Calculated properties

| Compound | Space group | Functional | Hole effective mass (harmonic mean over directions) [m₀] | GH [GPa] | VRH Young's modulus [GPa] | Hill-averaged Poisson ratio | HV (empirical estimate) [GPa] | Polycrystalline P-wave velocity [km/s] |
|---|---|---|---|---|---|---|---|---|
| In4AlP5 | Imm2 | GGA-PBEsol | 0.186 | 34.57 | 89.14 | 0.289 | 5.220 | 5.156 |